Calculated properties

When the gas-phase reaction [Li(NEt2)]2 → 2 Li(NEt2) is calculated with a collision-limit estimate on PBE0-D3(BJ) (remark: not checked against measurements), the common logarithm of an upper bound on the high-pressure-limit rate constant in s⁻¹ at 200 °C is -5.6, the common logarithm of an upper bound on the high-pressure-limit rate constant in s⁻¹ at 300 °C is -1.3 and the common logarithm of an upper bound on the high-pressure-limit rate constant in s⁻¹ at 400 °C is 1.6. We ran r2SCAN on a hydroxyl's H at interstitial H (charge -1; with two electrons trapped on metals) in non-crystalline InGaZnO4 formed by cooling at 270 kelvin per picosecond (remark: such values missed their lab check, which had only other elements; a learned potential made the glass; some sites may ionize in a larger cell; some sites aren't minima in HSE06; most sites include a lasting rearrangement of the glass; most sites are probably less stable than at charge +1) and found that its mean magnitude of the ²H quadrupolar coupling constant C_Q over 32 sites is 0.247 MHz, its ²H C_Q magnitude (min. of 32 sites) is 0.106 MHz, its max. absolute ²H QCC (C_Q, 32 sites) is 0.318 MHz, its 1σ width of the distribution of ²H quadrupolar coupling (C_Q) magnitudes over 32 sites is 0.052 MHz, its mean magnitude of the ²H quadrupolar coupling constant C_Q over the 3 sites whose O is bonded to 2 Ga and 1 Zn is 0.236 MHz and its size of the quadrupole coupling C_Q of ²H (mean over the 4 sites where its O is bonded to 2 In) is 0.229 MHz. When a C atom (bonded to 2 O and C, and to N of the surface) of intact adsorbed tBuCOOH on bare TiN(100) (coverage 0.86 per nm²) is calculated with r2SCAN on r2SCAN+rVV10 geometries (remark: at best metastable, as a reacted form is lower), the initial-state Bader charge of C (no core hole) is 1.30 e. We ran harmonic transition-state theory on rev-vdW-DF2 on the elementary step CH3CCCCH3* + * → CH3CC* + CH3C* on Al-terminated RuAl(100) (remark: this method missed its lab check on barriers; the saddle has no imaginary mode on a rigid slab) and found that its log₁₀ of the forward rate constant kf (s⁻¹) at 200 °C is -0.9, its log₁₀ of the forward rate constant kf (s⁻¹) at 300 °C is 1.5, its log₁₀ of the forward rate constant kf (s⁻¹) at 400 °C is 3.1 and its log10 of the reverse rate constant in s⁻¹ at 300 °C, per site at unit coverages is 10.8. When magnesium incorporated at one lattice site of the aluminum plane that terminates the (001) surface of theta-phase CuAl2 is calculated with BEEF-vdW on rescaled rev-vdW-DF2 geometries (remark: the same calculation in rev-vdW-DF2 missed its lab check on pure metals; run without spin, though it may be magnetic), the substitutional formation energy E_form (Mg supplied by solid magnesium, Al removed to solid aluminum) is -0.25 eV and the seg. energy (ref. like site at depth 4.7 Å, negative favors this site) is -0.30 eV. When an isolated pair of neutral Cl and La atoms (lowest electronic state found, spin-unrestricted) is calculated with scalar-relativistic r2SCAN, the total spin squared ⟨S²⟩ at an interatomic distance of 0.6 Å is 0.00, the total spin squared ⟨S²⟩ at an interatomic distance of 0.7 Å is 0.00, the total spin squared ⟨S²⟩ at an interatomic distance of 0.8 Å is 0.47, the total spin squared ⟨S²⟩ at an interatomic distance of 0.9 Å is 0.00, the total spin squared ⟨S²⟩ at an interatomic distance of 1 Å is 6.01 and the total spin squared ⟨S²⟩ at an interatomic distance of 1.1 Å is 6.01. We ran PBEsol ΔSCF on r2SCAN geometries on an interstitial F atom next to Zn at a substitutional site in Si-I (charge -1, atom: Zn with 1 F at 2.06 Å and 3 Si at 2.31 to 2.33 Å, part of the defect) (remark: such values missed their lab check, which had only other elements; one k-point can split like atoms by about 0.3 eV) and found that its Zn 2p XPS chemical shift vs. Zn on the Si site (q = -2) is 0.50 eV. We ran RPBE//rev-vdW-DF2 on monoclinic PtI3 in C2/c, #15 (remark: not checked against measurements) and found that its harmonic formation enthalpy at 298 K relative to solid Pt and gaseous I2 at 1 bar is -0.104 eV/atom. When Al on Mo's site in 3R-MoS2 in R3m is calculated with r2SCAN+rVV10 with HSE06 band edges (remark: a charge may not be stable; an unsure finite-size correction; this method missed its lab check), the charge-state transition level (-2/-3) referenced to the VBM is 1.33 eV and the charge-state transition level (-2/-3) under the CBM is 0.10 eV. When the reaction Si(nPr)(OMe)3 → Si(nPr)(OMe)2* + OMe* (Si(nPr)(OMe)3 = trimethoxy(propyl)silane) on clean Ru(0001) surface (lateral cell area 1.01 nm², under 10 Pa of gas) is calculated with transition-state theory on rev-vdW-DF2//r2SCAN+rVV10 (remark: this method missed its lab check on sticking probabilities; the product can fall back, so it assumes a further step that takes 1 s), the base-10 logarithm of the per-site net rate in s⁻¹ at 150 °C, assuming no competing reactions is 4.3, the base-10 logarithm of the per-site net rate in s⁻¹ at 250 °C, assuming no competing reactions is 1.7, the base-10 logarithm of the per-site net rate in s⁻¹ at 350 °C, assuming no competing reactions is -1.3 and the base-10 logarithm of the per-site net rate in s⁻¹ at 450 °C, assuming no competing reactions is -3.4. When an Al monovacancy in theta-Al2O3 in C2/m, #12 (charge -1, spin 1, on the Al site with 4 O at a mean 1.77 Å, about C2h symmetry, nucleus: O with 4 Al at 1.80 to 2.05 Å, 2.62 Å from the atom with the most spin, mean of 4 alike) is calculated with HSE06, the ¹⁷O hyperfine coupling (Axx + Ayy + Azz)/3 is -3.63 MHz, the anisotropic ¹⁷O hyperfine coupling constant b (A∥ = a + 2b) is -2.83 MHz, the e²qQ/h for ¹⁷O is -0.97 MHz, the η is 0.63, the N↑ − N↓ in the atom's Voronoi cell is 0.029 electrons and the s-orbital spin population in the atom's PAW sphere is 0.001 electrons. When Sb on the N site in beta-Si3N4 in P6_3/m, #176 (N site surrounded by 3 Si atoms averaging 1.74 Å away, m_tot(q = +3) = 1 μB, m_tot(q = +2) = 0 μB, q = +2 not in its ground-state configuration) is calculated with HSE06 (remark: it has rearranged away from the named sites), the mass-weighted structural difference ΔQ = (Σ mi ΔR_i²)^½ between charge states +3 and +2 is 2.08 amu^½ Å and the max. atomic displacement, +3/+2 is 0.16 Å. We ran ωB97X-D3(BJ) on the gas-phase protolysis SiH2Cl2 + N2H4 → SiH2ClNHNH2 + HCl and found that its entropy of reaction at 298 K and 1 bar is -7.7 J/(mol K) and its change in zero-point energy on reaction is -11.4 kJ/mol. We ran r2SCAN+rVV10//rev-vdW-DF2 on CH3NCH2(ads) on TiSi2(021) (C49 structure, Si termination, a < c < b) (remark: the same calculation in rev-vdW-DF2 missed its lab check on binding energies) and found that its harmonic ΔG_ads at 200 °C, 10 Pa is -0.49 eV, its harmonic ΔG_ads at 300 °C, 10 Pa is -0.21 eV and its harmonic ΔG_ads at 400 °C, 10 Pa is 0.07 eV. When an O atom (in a molecule with no bond to the surface; bonded to C; accepting an H bond from O) of intact adsorbed HCOOH on trimethylsilylated α-cristobalite SiO2(101) (2.4 OSiMe3/nm², 2.4 OH/nm²) (surface coverage 0.61 nm⁻²) is calculated with r2SCAN ΔSCF on r2SCAN+rVV10 geometries (remark: not checked against measurements; one of several forms of this termination; at best metastable, as a reacted form is lower), the O 1s CLS vs. C-bonded O in gas-phase HCOOH is -1.37 eV, the initial-state part of BE(O 1s) − BE(1s of C-bonded O in HCOOH gas) is -0.06 eV and the core-hole screening part of the O 1s CLS relative to O bonded to C in an isolated HCOOH molecule is -1.31 eV. We ran r2SCAN+rVV10//rev-vdW-DF2 on CF3CHO(a) → CF3CO(a) + H(a) on the Rh(211) facet (remark: the same calculation in rev-vdW-DF2 missed its lab check; the slab's lower magnetic state isn't used) and found that its activation barrier relative to the adsorbed reactant is 0.27 eV and its ETS − E(gas-phase reactant) is -1.61 eV. We ran r2SCAN with HSE06 band edges on Sb on the P site in zinc blende BP in F-43m, #216 (best-case growth conditions for incorporation, μ_Sb = 0 eV and μ_P = -0.7 eV with the elemental standard states as zero) (remark: not checked against measurements) and found that its energy of formation for net charge 0 with the electron chemical potential at the VBM is 1.99 eV and its defect formation enthalpy with the Fermi energy at midgap is 1.99 eV. When Ge on Te's site in α-TeO2 in P41212 is calculated with DD-RSH-CAM (remark: a further charge may be stable), the max. stable charge state q is 0.00 e and the lowest stable net charge is -2 e. We ran transition-state theory on rev-vdW-DF2//r2SCAN+rVV10 on the reaction O-H* + Hf(MeCp)2Me2 → O-Hf(MeCp)Me2* + MeCpH (Hf(MeCp)2Me2 = dimethylbis(methylcyclopentadienyl)hafnium) on non-crystalline TiO2 with 4.1 surface OH groups per square nanometer (lateral cell area 1.46 nm², under 10 Pa of gas) (remark: this method missed its lab check on sticking probabilities; an upper limit; one patch of a glass that a learned potential made; with estimated vibrations) and found that its log10 of the rate constant from the adsorbed state in s⁻¹ at 250 °C is 2.4. When an Ba atom inserted into amorphous SiO2 (q = +2 e, averaged over the simulation cells) is calculated with PBEsol on r2SCAN geometries (remark: not checked against measurements; a learned potential made the glass; a lower path may be missing), the migration barrier over 10 Å from the lowest-energy site is 1.31 eV. When the breaking of the Si-N bond by H2PO4⁻(aq) in SiN_x modeled as the cluster Si(NHSiH3)2F-NHSiH3 (plus 3 explicit H2O, etchant conc. 1 M, proceeding associatively) is calculated with B3LYP-D4/C-PCM (remark: this method missed its lab check; ωB97M-V's Si-N barriers are far below those from measured etch rates), the free energy difference at 25 °C between the two points that fix the ωB97M-V barrier (upper minus lower) is 43.9 kJ/mol. When the gas-phase reaction InH2(NCO) → InH + HNCO is calculated with transition-state theory on CCSD(T)//PBE0-D3(BJ) (remark: not checked against measurements), the decadic logarithm of k∞ in s⁻¹ at a temperature of 200 °C is -8.5, the decadic logarithm of k∞ in s⁻¹ at a temperature of 300 °C is -4.6 and the decadic logarithm of k∞ in s⁻¹ at a temperature of 400 °C is -1.9. We ran r2SCAN with HSE06 band edges on an interstitial W atom in ZB GaAs (remark: a lower state may be missing; spin-orbit coupling matters here, and is left out; less sure for a partly filled d or f shell) and found that its charge-state transition level (+2/+1) referenced to the VBM is 0.40 eV, its charge-state transition level (+2/+1) under the CBM is 0.96 eV, its charge-state transition level (+1/0) referenced to the VBM is 0.83 eV and its charge-state transition level (+1/0) under the CBM is 0.53 eV. When H-atom loss on electron ionization of gaseous GeH2(NH2) (products: GeH(NH2)⁺ + H + 2 e⁻) is calculated with ωB97M-V//ωB97X-D3(BJ) (remark: not checked against measurements), the thermochemical onset at 0 K is 10.35 eV. We ran r2SCAN on a Zn atom (bonded to 4 O; 3.07 Å from the defect) at an O vacancy holding one H (charge -1; as H on metal; the missing O was bonded to 2 In and 2 Zn; nearest metals Zn at 1.9 Å, In at 2.1 Å, In at 2.1 Å, Zn at 2.5 Å and In at 3.2 Å) in amorphous In-Ga-Zn-O (In:Ga:Zn = 5:1:6) (remark: not checked against measurements; a learned potential made the glass; it may ionize in a larger cell; metals trap two of the electrons, and in HSE06 such forms are almost never as stable as charge +1; without the cell's charged background, about 0.2 eV higher per unit of positive charge; with the core hole its sign may differ) and found that its initial-state contribution to the Zn 1s binding energy shift from the average over Zn atoms in the defect-free film is -0.18 eV and its ΔEB(Zn 1s, initial state) with respect to the same site in the defect-free cell is -0.55 eV. When dissociative electron ionisation of an isolated Ga(CF3)3 molecule into Ga(CF3)2⁺, neutral CF3 and 2 outgoing electrons is calculated with B2GP-PLYP-D3(BJ)//ωB97X-D3(BJ) (remark: not checked against measurements), the thermochemical onset at 0 K is 10.87 eV. When Si DB with Si_2O backbonding near the Al2O3/Si(001) interface (0.6 Å into the Si from interface 1, the upper (001) face of Si against Al2O3, total charge 0, reaction: Si• + NH3 → Si-NH2 + H) is calculated with r2SCAN (remark: one path at one site in one model; the bonds that change differ from those named; the released atom ends up bonded, not free; only H's modes are counted; not checked against measurements), the ΔZPE of the forward barrier for H is -0.231 eV, the ΔE_ZPE‡ (forward, D) is -0.164 eV, the ΔZPE of the reverse barrier with hydrogen is -0.070 eV, the ZPE(transition state) − ZPE(final state) for deuterium is -0.050 eV, the zero-point energy contribution to ΔE of reaction, with hydrogen is -0.161 eV and the ZPE correction to the reaction energy (D) is -0.114 eV. We ran r2SCAN+rVV10 on a surface Al atom (bonded to 7 Al, and to Cl of the adsorbate; 0.3 Å above the adsorbate-free surface's top heavy atom) beside the adsorbed product of the step MoO2Cl2 → MoOCl2* + O* on clean Al(111) surface (surface coverage 0.91 nm⁻²) (remark: the product may have lower forms) and found that its min. Al-Al bond distance is 2.80 Å, its largest bond length d(Al–Al) is 3.01 Å and its length of the Al-Cl bond to the adsorbed species is 2.40 Å. When an In atom (with a share of the trapped electrons; neighbours O at 2.12, 2.23, 2.25, 2.25 and 2.29 Å; nearest metal Zn at 3.07 Å; 2.61 Å from the defect) at interstitial H (charge -1; as a hydroxyl; nearest metals In at 2.5 Å, In at 2.6 Å, In at 2.6 Å, In at 2.7 Å and Zn at 3.4 Å) in amorphous In-Ga-Zn oxide (In:Ga:Zn = 5:1:3) is calculated with HSE06 on r2SCAN geometries (remark: such values missed their lab check, which had only other elements; a learned potential made the glass; it may ionize in a larger cell; metals trap two of the electrons, and in HSE06 such forms are almost never as stable as charge +1; includes a lasting rearrangement of the glass; the sign means little, as η is near 1), the C_Q(¹¹⁵In) is 132 MHz and the quadrupole asymmetry parameter η is 0.89. When the O-transfer channel of the gas-phase RhCl(PF3) + N2O reaction leading to RhOCl(PF3) + N2 is calculated with transition-state theory with Eckart tunneling on r2SCAN-D4//ωB97X-D3(BJ) (remark: the same calculation in ωB97M-V missed its lab check on rates), the log10(k∞/cm³ molecule⁻¹ s⁻¹) at 100 °C is -18.4, the log10(k∞/cm³ molecule⁻¹ s⁻¹) at 200 °C is -17.3, the log10(k∞/cm³ molecule⁻¹ s⁻¹) at 300 °C is -16.6 and the log10(k∞/cm³ molecule⁻¹ s⁻¹) at 400 °C is -16.1. When gaseous NiF(dmap)⁺ (doublet, cation of: (1-dimethylamino-2-propoxo)fluoronickel) is calculated with PBE0-D3(BJ)//ωB97X-D3(BJ), the quartet–doublet electronic energy gap (EQ − ED) is 0.48 eV. We ran r2SCAN+rVV10 on the noncentrosymmetric orthorhombic Pca2₁ polymorph of Hf0.5Zr0.5O2 ((001) film, +3% biaxial strain, one Hf16Zr16O64 SQS) and found that its mean Bader charge on Hf atoms is 2.74 e, its mean Bader charge on Zr atoms is 2.69 e and its mean Bader charge on O atoms is -1.36 e.